When Sn2TeSeO10 (space group C2, No. 5) is calculated with HSE, the formation energy is -1.00 eV/atom.

We ran optB88-vdW on an Y2IrSi(010) slab (space group Amm2, No. 38) (4.1-Å-thick slab) and found that its theoretical band gap is 0.00 eV.

When a Ti6Sn2O(0001) slab (space group P-3m1, No. 164) (4.7-Å-thick slab) is calculated with HSE, the density of states within about 0.2 eV of the Fermi level is 0.682 states/eV per atom.

When an Y5RuCu4(110) slab (space group P4/mmm, No. 123) (9.6-Å-thick slab) is calculated with r²SCAN, the surface energy is 1.24 J/m2.

When Nb6Mo5Mn (space group Immm, No. 71) is calculated with GGA-PBEsol, the density of states within about 0.4 eV of the Fermi level is 0.668 states/eV per atom, the shear modulus (Hill average) is 89.75 GPa, the Young's modulus (Hill average) is 238.4 GPa, the Poisson's ratio (Hill average) is 0.328, the longitudinal speed of sound in a polycrystal is 6.082 km/s and the transverse speed of sound in a polycrystal is 3.076 km/s.

When MgHg2SSe2 (space group Cmc2_1, No. 36) is calculated with r²SCAN, the volume is 27.1 Å³/atom.

We ran GGA-PBEsol on a RhPt2Ge4(010) slab (space group C2/m, No. 12) (6.7-Å-thick slab) and found that its density of states within about 0.2 eV of the Fermi level is 0.458 states/eV per atom.

We ran r²SCAN+SOC on substitutional Mg on the Al site in Ti3AlC (space group Pm-3m, No. 221) (on 1 of 8 sublattice sites) and found that its density of states within about 0.4 eV of the Fermi level is 0.616 states/eV per atom.

When substitutional Al on the Cr site in AlB2-type CrB2 (12.5% Al doping) is calculated with AM05, the density of states within about 0.4 eV of the Fermi level is 0.638 states/eV per atom, the spin polarisation near the Fermi level is 40.27 %, the net spin moment of the cell is 8.12 μB and the largest spin moment on one atom is 1.319 μB.

When a 2D sheet of Hf3S2SeTe3 (space group Cm, No. 8) (1-layer slab) is calculated with r²SCAN+D3(BJ), the formation energy is -1.28 eV/atom.

We ran HSE on HfRuRhIn (space group F-43m, No. 216) and found that its density of states within about 0.4 eV of the Fermi level is 0.113 states/eV per atom.

We ran GGA-PBEsol on a CaY2Se4(110) slab (space group Imma, No. 74) (14.5-Å-thick slab) and found that its electron affinity is 3.86 eV.

When a PtSbTe(001) slab (space group P2_13, No. 198) (9.8-Å-thick slab) is calculated with PET-OMAD-S (machine-learned potential), the surface energy is 0.41 J/m2.

We ran optB88-vdW on AuTlS2 (space group P4/mbm) and found that its theoretical gap between filled and empty levels is 0.000 eV.

When SrCuNiP2 (space group I-4m2, No. 119) is calculated with LDA, the density of states within about 0.2 eV of the Fermi level is 0.305 states/eV per atom.

We ran r²SCAN+SOC on neutral C at an interstitial site in LuPtAl (space group Pnma, No. 62) (24 atoms per supercell) and found that its density of states within about 0.4 eV of the Fermi level is 0.421 states/eV per atom.